Simulation summary

formula; symmetry; case; functional; remark; electron work function [eV]; measured
Zr2TaMoC4(11-20); R3m, #160; 8.0 Å thick film; r2SCAN+SOC; -; 3.51; -
Ti2Pt3; Cmcm; (001) surface, 6.9 Å film; vdW-DF-cx; -; 4.20; -
Sc2BiS(11-20); R-3m, #166; 7.6 Å thick film; r2SCAN+SOC; -; 3.76; -
Au2Ag7; P-62m; (10-10) surface, 20.6 Å film; HSE12s; doubtful; 4.41; -
NbRh2Zn(100); I4/mmm, #139; 8.1 Å thick film; r²SCAN; -; 4.50; -
Yb3Co(100); Pnma, #62; 3.6 Å thick film; PBEsol; -; 2.80; -
L10 NiFe(110); -; 7.0 Å thick film; PBEsol; -; 4.75; -
La2RhAs2(11-20); P6_3/mmc, #194; 4.2 Å thick film; PBEsol; -; 3.65; -
Ta8Ni(100); I4/mmm, #139; 9.5 Å thick film; HSE06; -; 3.77; -
CaY5Ru4(110); P4/mmm, #123; 9.6 Å thick film; PBEsol; -; 3.42; -
Ti3Ir2NiIn2Al; Amm2; (010) surface, 19.0 Å film; r²SCAN; -; 4.37; -
TaRh2; Cmcm; (001) surface, 7.8 Å film; r2SCAN+SOC; -; 4.64; -
CaPd4Ge2; P42/mnm; (001) surface, 3.9 Å film; PBEsol; -; 4.31; -
Ga2SbS4(100); I4/m, #87; 10.8 Å thick film; PBEsol; -; 5.52; -
Ti2MoNi(110); P4/mmm, #123; 6.6 Å thick film; v2-sregTM; -; 4.46; -
IrSnTe4(010); C2/m, #12; 8.2 Å thick film; r²SCAN; -; 4.83; -
dipalladium silicide(100); P4/nmm, #129; 9.3 Å thick film; LDA; -; 4.81; Pd2Si (P-62m): work function = 5.1 eV (approximate mid-value of reported values)
HfZrSi2(110); P4/mmm, #123; 10.6 Å thick film; PBEsol; doubtful; 4.48; -
Al2Cu; P21/m; (010) surface, 9.7 Å film; r2SCAN+D4; -; 4.35; -
Ni2SeTe2(010); P-1, #2; 10.6 Å thick film; BLYP; -; 4.55; -
Mg2Pd4Sn3; -; slab cut parallel to the (001) plane, film thickness ca. 9 Å, {0001} surface in the underlying hexagonal setting, Ga substitution at the outermost Sn positions; HSE06; -; 4.59; -
Y2GaSi2; -; slab cut parallel to the (100) plane, roughly 8 angstroms thick, using the ordered phase's crystallographic axes, outermost yttrium atoms replaced by lutetium; r²SCAN; -; 3.86; -
AgCoCl3; -; neutral Co vacancy in a sheet, 20-atom cell; r²SCAN; "not the ground state; doubtful"; 6.59; -
OsTe2; -; (010) film, about 13 Å thick, with S for the outermost Te; optB88-vdW; -; 4.89; -
VRu3; Pm-3m; (111) surface, 10.8 Å film; HSE06; -; 4.79; -
Zr4CrZn3(110); P4/mmm, #123; 9.3 Å thick film; PBEsol; -; 4.11; -
VCo2Si3(11-20); R3m, #160; 5.6 Å thick film; HISS; -; 4.70; -
TiTaB3(001); Cmcm, #63; 7.7 Å thick film; r²SCAN; -; 4.27; -
CaMg2Cu2; -; slab cut parallel to the (010) plane, roughly 9 angstroms thick, using the ordered phase's crystallographic axes, outermost magnesium atoms replaced by indium; PBEsol; -; 3.74; -
Mg5Zn; P4/mmm; (110) surface, 11.2 Å film; HSE06; -; 3.70; -
Fe5Co3PtNi(110); P4mm, #99; 3.8 Å thick film; PBEsol; -; 4.91; -
Cu2I3(010); Cc, #9; 18.4 Å thick film; r²SCAN; -; 5.92; -